DFT results

Formula & Case & Method & Remark & Result \\
\hline
reaction Ru(CH3)Cp(CO)2* → Ru(CH3)(CO)2* + (Cp)* on Ru(0001) precovered with 10.1 H per nm² & in-plane cell area 1.59 nm² & rev-vdW-DF2 & the search may have missed a lower arrangement of the layer; DFT didn't follow the whole path & d(Ru–C) at the transition state for the bond being cleaved 2.32 Å; magnitude of the imaginary frequency at the transition state in the rigid-slab approximation 121 1/cm; net QTAIM charge on the adsorbate in the transition state -0.75 e; ZPE correction to Ea,fwd -0.16 eV \\
GaN(10-10) with NH2 and H coadsorbed one per site on all first-layer Ga and N atoms respectively & band of the Ga-N stretch of NH2 bonded to Ga (mixed with the antisymmetric Ga-N stretch of NH bonded to three Ga; 6 modes per cell), in-plane cell area of 1.0 nm² & r2SCAN+rVV10 & - & average bond length for the stretching mode 1.891 Å; interatomic force constant along the bond axis, from the Cartesian Hessian 13.5 eV/Å²; contribution of the assigned motion to the band 79 % \\
am-In2O3 & O atom (bonded to 4 In; 3.20 Å from the defect) at interstitial H (charge -1; as a hydroxyl; nearest metals In at 2.6 Å, In at 2.7 Å, In at 2.8 Å, In at 2.8 Å and In at 2.9 Å) & LAK on r2SCAN geometries & such values missed their lab check; a learned potential made the glass; metals trap two of the electrons, and in HSE06 such forms are almost never as stable as charge +1; includes a lasting rearrangement of the glass & C_Q (e²qQ/h) of ¹⁷O 0.92 MHz \\
attack of H3PO4(aq) that breaks the Si–N bond of Si(NH2)(OH)2-NH2 (a cluster representing silicon nitride) & associative pathway, 3 additional explicit waters, etchant concentration 1 mol/L & ωB97M-V/C-PCM//B3LYP-D4 & this method missed its lab check; in ωB97M-V/SMD it lies below a neighboring minimum, so is no barrier from that side & relative Gibbs energy of TS2 (hydrogen transfer, 25 °C, separated reactants as zero) -26.7 kJ/mol \\
SiO2 on (11-20) 4H-SiC & C atom (bonded to 4 Si at 1.85 to 1.94 Å; 3.1 Å from the defect's centre; 3.8 Å into the 4H-SiC from the interface) at a C vacancy (charge +2; 6.9 Å into the 4H-SiC from the interface) in a stack & HSE06 & one small model of the interface & IAO atomic charge of carbon in the electronic ground state -1.03 e \\
β-Si3N4(0001) with 6.0 NH2 and 6.0 NH per nm² & band of the scissor of NH2 bonded to Si (3 modes per cell) at the reacting site before the step N-H* + RuCp2 → N-Ru(C5H5)* + CpH, 1.5 nm² cell & r2SCAN+rVV10 & such values missed their lab check in r2SCAN+rVV10 & intensity-weighted average harmonic wavenumber 1530 1/cm; harmonic wavenumber with deuterium substituted for hydrogen 1147 1/cm \\
*SiH4 → *SiH3 + *H on Mo(321) predosed with fluorine to 10.8 atoms nm⁻² & in-plane cell area 1.11 nm² & harmonic transition-state theory on RPBE//rev-vdW-DF2 & the layer rearranges into a higher form than its reference, and a lower one may exist; the saddle has no imaginary mode on a rigid slab & log10 of the reverse rate constant in s⁻¹ at 300 °C, per site at unit coverages 9.8 \\
indium zinc oxide (amorphous, 1 In per 1 Zn) & O atom (bonded to 3 In and 1 Zn; 3.48 Å from the defect) at interstitial H (charge -1; as a hydroxyl; nearest metals In at 2.5 Å, In at 2.5 Å, In at 2.7 Å, Zn at 2.8 Å and In at 2.9 Å) & r2SCAN & not checked against measurements; a learned potential made the glass; it may ionize in a larger cell; metals trap two of the electrons, and in HSE06 such forms are almost never as stable as charge +1; without the cell's charged background, about 0.2 eV higher per unit of positive charge; with the core hole its sign may differ & O 1s XPS binding energy shift (initial-state approximation) referenced to the mean of all O sites in the defect-free film 0.03 eV; initial-state O 1s core-level binding energy shift relative to the same atom in the defect-free structure 0.12 eV \\